Computed values

Q: What does rev-vdW-DF2 give for the band of the Ge-B stretch of BH2 bonded to two Ge (mixed with the skeletal bend at Ge bonded to B, Ge and two Si; the lower in wavenumber of 2 such; one mode per cell) at the reacting site after the step BH3(g) → BH2* + H* (at the two atoms of one dimer (bare Ge and bare Ge)) on clean Si(001)-(2×1) surface (in-plane cell area of 2.4 nm²) (remark: the product may have lower forms)?
A: The harmonic wavenumber is 327 1/cm.

Task: estimate the GGA-PBEsol result for the band of the symmetric Si-O stretch of O bonded to two Si (mixed with the motion of the slab's own bonds; skeletal bend at Si bonded to C and three O; one mode per cell) at the reacting site after the step O-H* + SiPh(OMe)3 → O-SiPh(OMe)2* + MeOH on α-cristobalite SiO2(101) with 4.9 single silanols per nm² (1.6 nm² cell) (remark: such values missed their lab check in r2SCAN+rVV10; the product may have lower forms; less sure, as it couples to atoms that were held).
Answer: harmonic wavenumber 732 1/cm